Computed values

Calculations on Ta$_8$TiV [R-3m] with DFT-r2SCAN (remark: the magnetic order is undecided) yield a highest magnetic moment on any atom of 1.44 μB, a magnetisation μ$_{0M}$ of 0.03 T, a magnitude of the spin polarisation of the Fermi-level density of states of 0.00 % and an energetic preference for ferromagnetism over the lowest-lying alternative ordering of -2 meV per magnetic atom.
With r²SCAN+rVV10 with HSE06 band edges, we obtain for LiF(100)/Si(111), fit 2 a valence band offset ΔE$_v$ (positive if lower in Si) of -5.95 eV and a conduction band offset ΔE$_c$ (positive if lower in Si) of 4.78 eV.
Calculations on a TiN(100)/Li$_3$Sb(110) stack, fit 2 with r²SCAN+rVV10 with HSE06 band edges (remark: this method failed a lab check: a barrier's change between two metals on one substrate) yield an n-type Schottky barrier of 0.645 eV and a p-type Schottky barrier of 0.384 eV.
Calculations on the interface of Al$_{0.1875}$Ga$_{0.8125}$N with AlN, pseudomorphic on Al$_{0.5625}$Ga$_{0.4375}$N(0001) with HSE06 + spin-orbit coupling (remark: this method failed a lab check: barrier for holes) yield a valence band offset ΔE$_v$ (positive if lower in AlN) of 0.562 eV.
With r²SCAN+rVV10 with HSE06 band edges, we obtain for Fm-3m CaSe(100) on Pm-3m BaSnO3(100), fit 2 a valence band offset ΔE$_v$ (positive if lower in BaSnO$_3$) of 1.49 eV and a conduction band offset ΔE$_c$ (positive if lower in BaSnO$_3$) of 1.76 eV.
With DFT-r2SCAN, we obtain for the interface between Re and a-ZrO$_2$ (remark: a learned potential made the glass; this method failed a lab check: effective work function on HfO₂) an effective work function of 4.30 eV.
With DFT-r2SCAN, we obtain for the Ga$_2$AsSb(001)/RuO$_2$ interface an interfacial energy per unit area (γ$_{int}$) of -1.87 J m-2.
Calculations on BeSe(110) with a CsCuO(110) overlayer with r²SCAN+rVV10 yield a work per unit area to separate the interface into two free surfaces of 0.213 J m-2, a minimum distance across the interface d$_{min}$ of 3.65 angstrom and an interface dipole Δ of -1.32 eV.
With HSE06 + spin-orbit coupling, we obtain for the interface of In$_{0.0625}$Al$_{0.9375}$As with In$_{0.5}$Al$_{0.5}$As, pseudomorphic on InP(001) a conduction band offset ΔE$_c$ (positive if lower in In$_{0.0625}$Al$_{0.9375}$As) of -0.156 eV, a valence band offset ΔE$_v$ (positive if lower in In$_{0.5}$Al$_{0.5}$As) of -0.0741 eV, a computed energy gap of In$_{0.0625}$Al$_{0.9375}$As of 1.66 eV and a computed energy gap of In$_{0.5}$Al$_{0.5}$As of 1.43 eV.
With r²SCAN+rVV10 with HSE06 band edges, we obtain for Fm-3m Rb2SnCl6(111) on Fm-3m Rb2TeCl6(111) a valence band offset ΔE$_v$ (positive if lower in Rb$_2$TeCl$_6$) of -1.25 eV and a conduction band offset ΔE$_c$ (positive if lower in Rb$_2$TeCl$_6$) of -0.550 eV.
With r²SCAN+rVV10, we obtain for LaOF(101) with a SrF$_2$(111) overlayer a work per unit area to separate the interface into two free surfaces of 1.24 J m-2, a minimum distance across the interface d$_{min}$ of 2.49 angstrom and an interface dipole Δ of -0.105 eV.
With DFT-HSE06, we obtain for Al$_2$HgMg$_4$Se$_4$Te$_4$ [I-4m2] a computed min. direct gap of 2.01 eV and a computed energy gap including spin-orbit interaction of 1.85 eV.
With r²SCAN+rVV10, we obtain for tetragonal PbTiO$_3$(100) with a PbF$_2$(110) overlayer a work per unit area to separate the interface into two free surfaces of 1.38 J m-2, a minimum distance across the interface d$_{min}$ of 1.94 angstrom and an interface dipole Δ of -0.153 eV.
With r²SCAN+rVV10 with HSE06 band edges, we obtain for a Co$_2$MnSi(211)/Y$_2$SiO$_5$(11-1) stack (remark: this method failed a lab check: a barrier's change between two metals on one substrate) an n-type Schottky barrier of 2.47 eV and a p-type Schottky barrier of 4.09 eV.
With DFT-r2SCAN, we obtain for N$_4$Ta$_2$Y [Cmcm] a D$_{calc}$ of 10.30 g/cc, a ΔE vs. competing phases of -86 meV/atom, a cohesive energy per atom of 7.17 eV per atom and a density of states at the Fermi energy of 0.16 per eV per atom.
With r²SCAN+rVV10, we obtain for Lu$_2$O$_3$(100) with a CaMoO$_4$(001) overlayer a work per unit area to separate the interface into two free surfaces of 1.44 J m-2, a minimum distance across the interface d$_{min}$ of 2.12 angstrom and an interface dipole Δ of -0.0785 eV.